Simulation summary

| Crystal | Space group | Case | Method | Strain component in the direction normal to (001) [%] |
|---|---|---|---|---|
| CuMgBa | P4/nmm, tetragonal | -1% (001) biaxial strain | DFT (r2SCAN) | 1.327 |
| CuUAs2 | P4/nmm, tetragonal | +0.5% (001) biaxial strain | DFT-PBEsol | -0.649 |
| Pt5LiAg2 | I4/mmm | +1.5% biaxial strain in the (001) plane | DFT (r2SCAN) | -1.774 |
| stannite-type CdCu2GeTe4 | - | -1.2% (001) biaxial strain | DFT (r2SCAN) | 1.488 |